LAK on r2SCAN geometries gives an O atom (bonded to 1 Ga and 3 Zn; 2.54 Å from the defect) at an O vacancy (charge +2; the missing O was bonded to 1 In and 3 Zn; nearest metals Zn at 2.4 Å, Zn at 2.4 Å, Zn at 2.4 Å, In at 2.6 Å and Zn at 3.1 Å) in a-InGaZnO (In:Ga:Zn = 1:1:4) (remark: such values missed their lab check; a learned potential made the glass; includes a lasting rearrangement of the glass) a C_Q(¹⁷O) of 1.33 MHz.